First-principles data

| Crystal | Symmetry | Method | Remark | E_form [eV/atom] |
|---|---|---|---|---|
| Sc2ZrN2 | Immm | mBEEF | - | -1.61 |
| ScIr3Al2 | P4/mmm | rSCAN | doubtful: it includes the strain energy of another functional's geometry | -1.02 |